B₂In₃Ti₄ (#12) by DFT-r2SCAN (remark: the magnetic order is undecided) → magnetic moment per atom 0.00 μB per atom
CuMoS₆Te₂ (#1) by r²SCAN+rVV10 → magnetic moment per atom 0.00 μB per atom
Mg2C3 (Pnnm) by DFT-r2SCAN → magnetic moment per atom 0.00 μB per atom
Y8Si (Pbcm) by DFT-r2SCAN → magnetic moment per atom 0.48 μB per atom
CdCoS2 (R3m) by DFT-r2SCAN → magnetic moment per atom 0.00 μB per atom
DyGe₃Ni (#65) by DFT-r2SCAN (remark: 4f moments left out) → magnetic moment per atom 0.00 μB per atom
Be₂CN₂O (#185) by r²SCAN+rVV10 → magnetic moment per atom 0.00 μB per atom
Sr5GeP2 (P212121) by DFT-r2SCAN → magnetic moment per atom 0.00 μB per atom
HfO₆Ti₂ (#12) by DFT-r2SCAN → magnetic moment per atom 0.00 μB per atom
InN₄NbW (#8) by DFT-r2SCAN → magnetic moment per atom 0.00 μB per atom
NiO₅Zr₂ (#14) by r²SCAN+U (remark: the magnetic order is undecided) → magnetic moment per atom 0.25 μB per atom
ordered CuI₀.₅Br₀.₅ (#122) by DFT-r2SCAN → magnetic moment per atom 0.00 μB per atom
Gd2MgO4 (Pnma) by DFT-r2SCAN (remark: the magnetic order is undecided) → magnetic moment per atom 0.00 μB per atom
GeY₄ (#2) by DFT-r2SCAN → magnetic moment per atom 0.00 μB per atom
Be(NO3)F (R3) by r²SCAN+rVV10 → magnetic moment per atom 0.00 μB per atom
Cr₅Ge (#164) by DFT-r2SCAN → magnetic moment per atom 0.33 μB per atom
MgNSc (#156) by DFT-r2SCAN (remark: the magnetic order is undecided) → magnetic moment per atom 0.00 μB per atom
Ba₂Fe₂NiO₈Pb₂ (#139) by r²SCAN+U+rVV10 → magnetic moment per atom 0.00 μB per atom
Cu₂Eu₃Se₄ (#166) by DFT-HSE06 (remark: the magnetic order is undecided) → magnetic moment per atom 2.33 μB per atom
K3AlTa4Si2O17 (C2/m) by DFT-r2SCAN → magnetic moment per atom 0.00 μB per atom
As₄Ti₃ (#220) by r²SCAN+rVV10 → magnetic moment per atom 0.00 μB per atom
BH₃HgTe (#82) by r²SCAN+rVV10 → magnetic moment per atom 0.00 μB per atom
GeMnO₅Sr (#164) by r²SCAN+U → magnetic moment per atom 0.00 μB per atom
O₃SScTa (#8) by r²SCAN+rVV10 → magnetic moment per atom 0.00 μB per atom
ordered BaGe₀.₅Si₀.₅P₂ (#82) by DFT-r2SCAN → magnetic moment per atom 0.00 μB per atom
Al₂Mn₂O₇ (#10) by DFT-r2SCAN (remark: the magnetic order is undecided) → magnetic moment per atom 0.14 μB per atom
WC-type CRe by DFT-r2SCAN → magnetic moment per atom 0.00 μB per atom
AsTe₂Tl (#166) by r²SCAN+rVV10 → magnetic moment per atom 0.00 μB per atom
N₅ScTi₃ (#8) by r²SCAN+rVV10 → magnetic moment per atom 0.00 μB per atom
Ca₂LiN₂Ni (#136) by DFT-r2SCAN → magnetic moment per atom 0.17 μB per atom
As₄BaLaV₄ (#123) by DFT-r2SCAN → magnetic moment per atom 0.00 μB per atom
PtGa2 (Pnma) by DFT-r2SCAN → magnetic moment per atom 0.00 μB per atom